At the r2SCAN+U level, NiO4PtZn (Imma) shows a total magnetic moment per atom of 0.0 μ_B/atom.
At the r2SCAN+U level, FeO10ScZn7 (R3m) shows a total magnetic moment per atom of 0.0 μ_B/atom.
According to r²SCAN, Co9Ta2Ti (P4/mmm) has a total magnetic moment per atom of 0.5 μ_B/atom.
According to r2SCAN+rVV10, Se3Si (Cc) has a total magnetic moment per atom of 0.0 μ_B/atom.
According to r²SCAN, Zr3FeC (Cmcm) has a total magnetic moment per atom of 0.0 μ_B/atom.
According to r2SCAN+D4, TeS (P3121) has a total magnetic moment per atom of 0.0 μ_B/atom.
At the r²SCAN level, Ca4N8Ti3V (P4mm) shows a total magnetic moment per atom of 0.0 μ_B/atom.
According to r2SCAN+rVV10, MnScCrTe4 (Imma) has a total magnetic moment per atom of 1.1 μ_B/atom.